compound & functional & remark & rate per path of hopping in the easiest direction (25 °C) [s⁻¹] & rate per path of hopping in the easiest direction (100 °C) [s⁻¹] & rate per path of hopping in the easiest direction (250 °C) [s⁻¹] & rate per path of hopping in the easiest direction (400 °C) [s⁻¹] \\
\hline
one adsorbed Ag atom on an Al(100) substrate & transition-state theory on r²SCAN+rVV10 & this method missed its lab check on barriers & 30 & 4900 & 1.6e+06 & 4e+07 \\